Relaxed structures from a DFT study of the gas-phase silylation Ni(EtCp)2 + SiH4 → Ni(EtCp)(SiH3) + EtCpH; EtCpH: 1-ethylcyclopentadiene

They can include metastable forms and fragments. Learned potentials proposed many of the starting structures.

A free molecule (7 C, 12 H, 1 Ni and 1 Si atoms, triplet), relaxed in ωB97X-D3(BJ):
21
pbc="F F F"
Ni 0.62 -0.061 -1.435
C -1.15 -1.085 1.746
H -0.689 -1.831 1.079
H -1.11 -1.479 2.774
H -2.212 -0.993 1.469
C -0.427 0.257 1.653
H 0.61 0.148 2.009
H -0.909 0.986 2.328
C -0.394 0.847 0.268
C 0.606 1.737 -0.234
H 1.476 2.087 0.323
C 0.276 2.077 -1.578
H 0.854 2.728 -2.234
C -0.913 1.382 -1.926
H -1.422 1.421 -2.89
C -1.324 0.622 -0.789
H -2.195 -0.03 -0.742
Si 1.85 -1.86 -0.632
H 2.181 -1.673 0.816
H 1.113 -3.162 -0.698
H 3.161 -2.117 -1.308

A free molecule (7 C, 12 H, 1 Ni and 1 Si atoms, singlet), relaxed in ωB97X-D3(BJ):
21
pbc="F F F"
Ni 1.382 0.249 -0.754
C -2.113 -1.201 -0.092
H -1.441 -1.73 -0.785
H -2.719 -1.954 0.434
H -2.8 -0.579 -0.687
C -1.316 -0.359 0.901
H -0.707 -1.011 1.548
H -2.009 0.174 1.577
C -0.415 0.663 0.261
C 0.682 1.34 0.922
H 1.015 1.143 1.941
C 1.232 2.28 0.022
H 2.085 2.932 0.213
C 0.516 2.174 -1.209
H 0.713 2.753 -2.112
C -0.526 1.217 -1.045
H -1.249 0.924 -1.805
Si 1.835 -1.846 0.007
H 1.828 -1.908 1.503
H 0.838 -2.875 -0.43
H 3.17 -2.385 -0.411

The products' complex (14 C, 22 H, 1 Ni and 1 Si atoms, triplet), relaxed in ωB97X-D3(BJ):
38
pbc="F F F"
Ni 0.139 0.233 0.477
C -2.851 -1.042 1.879
H -2.114 -1.666 1.349
H -3.526 -1.708 2.44
H -3.455 -0.519 1.12
C -2.151 -0.053 2.813
H -1.583 -0.607 3.578
H -2.906 0.54 3.359
C -1.205 0.885 2.108
C 0.124 1.189 2.511
H 0.642 0.74 3.358
C 0.688 2.1 1.574
H 1.7 2.503 1.601
C -0.311 2.404 0.611
H -0.198 3.085 -0.234
C -1.475 1.649 0.929
H -2.416 1.665 0.379
C 2.374 1.635 -2.252
H 2.124 1.974 -1.234
H 3.405 1.951 -2.472
H 1.706 2.154 -2.958
C 2.236 0.119 -2.362
H 2.949 -0.376 -1.682
H 2.511 -0.216 -3.379
C 0.864 -0.402 -2.05
C -0.303 0.295 -1.911
H -0.424 1.371 -2.032
C -1.406 -0.652 -1.645
H -2.442 -0.361 -1.46
C -0.919 -1.913 -1.651
H -1.484 -2.829 -1.472
C 0.542 -1.877 -2
H 0.688 -2.293 -3.016
Si 1.54 -1.521 1.12
H 0.921 -2.892 1.069
H 2.013 -1.399 2.537
H 1.19 -2.466 -1.334
H 2.811 -1.701 0.335
